Computed values

Calculations on FeSi-type RuGe (ε$_{biax}$ = +1.5% in the (001) plane) with PBEsol yield a density ρ of 10.11 g/cm³, a mean nearest-neighbor separation of 2.454 angstrom, a minimum first-shell distance around Ge of 2.454 angstrom, a d$_{max}$ from Ge to its first coordination shell of 3.052 angstrom and a relative change in the (001) interplanar spacing of -1.639 %.

With PBEsol, we obtain for ordered AgInSe$_{0.5}$Te$_{1.5}$ [Amm2, No. 38] a density ρ of 5.948 g/cm³, a mean nearest-neighbor separation of 2.677 angstrom, a lattice parameter a of 9.016 angstrom, a unit cell dimension b of 8.938 angstrom and a c of 12.57 angstrom.